Q: What does PET-MAD-S 1.6 (machine-learned potential) give for the (1 0 0) facet of Au₃Ag (space group I4/mmm) (8.1-Å-thick slab)?
A: The surface energy is 1.04 J/m².

Task: estimate the PBEsol result for Al_Co (next to 6 Co and 6 Fe) in Fe₂Co₅Pt (space group R3m) (5% Al substitution).
Answer: a 2.557 Å, lattice parameter c 48.65 Å, ⟨d⟩ from the doped site to its 12 NNs 2.532 Å and per-atom volume change ΔV/V0 0.360 %